1. RuSi in Pm-3m, #221, freestanding [100]-oriented nanowire, 0.47 nm in diameter,, Ru₂Si₂ per period, 4 atoms in total: PBEsol on rescaled r2SCAN geometries N(EF) 1.15 states/(eV atom)
2. shorted FeCAP made of (111)-oriented Pca21 Hf₀.₅Zr₀.₅O₂ and Ru(0001) electrodes, 6 cation planes thick, ordered alloy, hcp Ru strained to fit the film, abrupt single-domain model, polarization counted from cubic fluorite, with Si in place of all the outermost cations at its top interface, polarized toward the top interface: r2SCAN+rVV10 (remark: not checked against measurements; the film became distorted at an interface) E⊥ in the film (normal to the film plane, negative if opposing P) 3.2 MV/cm
3. amorphous gallium-zinc oxide (2:1 Ga:Zn), O atom (bonded to 3 Ga; 3.62 Å from the defect) at an O vacancy holding one H (charge -1; as H on metal; the missing O was bonded to 2 Ga and 2 Zn; nearest metals Ga at 1.1 Å, Ga at 1.7 Å, Zn at 2.5 Å, Ga at 3.2 Å and Zn at 3.4 Å): r²SCAN (remark: not checked against measurements; a learned potential made the glass; metals trap two of the electrons, and in HSE06 such forms are almost never as stable as charge +1; includes a lasting rearrangement of the glass; without the cell's charged background, about 0.2 eV higher per unit of positive charge; with the core hole its sign may differ) O 1s binding energy shift in the initial-state approximation, relative to the O mean in the pristine film 0.34 eV, initial-state ΔBE(O 1s) vs. the same atom without the defect -0.07 eV
4. the reaction Ni(dmap)2* → Ni(CH3N(CH3)CH2C(CH3)O)(dmap)* + H* on Al/Ni-terminated NiAl(110), dmap: 1-dimethylamino-2-propoxide: rev-vdW-DF2 (remark: this method missed its lab check) reaction barrier measured from the adsorbed reactant 1.31 eV, ETS − E(gas-phase reactant) -0.71 eV
5. non-crystalline Si₃N₄ with 4.3 surface NH₂ and 4.3 surface NH per square nanometer, reaction N-H* + Ru(EtCp)(dmpd) → N-Ru(dmpd)* + EtCpH (Ru(EtCp)(dmpd) = (2,4-dimethylpentadienyl)(ethylcyclopentadienyl)ruthenium), at a gas pressure of 10 Pa, in a 1.16 nm² simulation cell: transition-state theory on ωB97M-V//r2SCAN+rVV10 (remark: r2SCAN+rVV10 missed its lab check on sticking probabilities; crowded by its periodic images; its edge-sharing tetrahedra may be unusually reactive; one patch of a glass that a learned potential made; the slab has a lower form; with estimated vibrations) lg(r_net / s⁻¹) per site, competing pathways excluded, T = 150 °C -19.7, lg(r_net / s⁻¹) per site, competing pathways excluded, T = 250 °C -16.3, lg(r_net / s⁻¹) per site, competing pathways excluded, T = 350 °C -14.0, lg(r_net / s⁻¹) per site, competing pathways excluded, T = 450 °C -12.4
6. amorphous InGaZnO₄ cooled from the melt at 3 K/ps, O atom (bonded to 3 Ga at 1.85 to 1.89 Å), defect-free quenched configuration #5: r2SCAN with semicore states (remark: such values missed their lab check; a learned potential made the glass) ¹⁷O quadrupolar coupling constant C_Q 5.47 MHz
7. SiBr₃/Mo(111): optB88-vdW//rev-vdW-DF2 (remark: the same calculation in rev-vdW-DF2 missed its lab check) formation energy referenced to gas-phase HBr, SiH₄ and H₂ -5.41 eV
8. gas-phase dissociative ionization e⁻ + BH3(thf) → BH3⁺ + THF + 2 e⁻, thf: tetrahydrofuran: ωB97M-V//ωB97X-D3(BJ) (remark: not checked against measurements) 0 K thermochemical threshold energy 12.73 eV
9. amorphous In-Ga-Zn oxide (In:Ga:Zn = 2:3:1), In atom (bonded to 6 O; to 5 O without the defect; 3.54 Å from the defect) at an O vacancy holding one H (charge +1; as H on metal; the missing O was bonded to 2 In, 1 Ga and 1 Zn; nearest metals Ga at 1.8 Å, In at 2.1 Å, Zn at 2.5 Å, In at 2.5 Å and In at 3.6 Å): r²SCAN (remark: such values missed their lab check, which had only other elements; a learned potential made the glass) ¹¹⁵In nuclear quadrupole coupling constant (C_Q) 365 MHz, EFG tensor asymmetry 0.29
10. polar orthorhombic (Pca21) Hf0.5Zr0.5O2 with Ti on 6.25% of the cation sites, (111) film at 0% biaxial strain, one quasi-random Hf15Zr15Ti2O64 cell, uniform polarization reversal with oxygen crossing the cation planes, through Pbcm: HSE06 on r2SCAN+rVV10 geometries (remark: not checked against measurements) ΔEsw (switching barrier) 167.1 meV per formula unit
11. quartz (SiO₂) in P3₂21, #154, O vacancy defect adjacent to P incorporated on the Si sublattice, energetically preferred configuration in each charge state: r²SCAN (remark: depends on the cell's size; not checked against measurements) algebraically smallest eigenvalue of Pij, the elastic dipole tensor, in the -1 charge state with EF at the valence-band edge (positive if the crystal expands) -12.0 eV, median eigenvalue of Pij for q = -1 and EF = Ev (positive = lattice expansion) 2.6 eV, most positive principal value of the elastic dipole tensor for charge state -1, Fermi level pinned at the VBM (positive for an expansive defect) 7.0 eV
12. gas-phase dissociative ionization e⁻ + nOctSH → CH2CH2CH2CH2CH2CH2SH + C2H5⁺ + 2 e⁻, parent molecule: 1-octanethiol: ωB97M-V//ωB97X-D3(BJ) (remark: not checked against measurements) 0 K thermochemical threshold energy 11.73 eV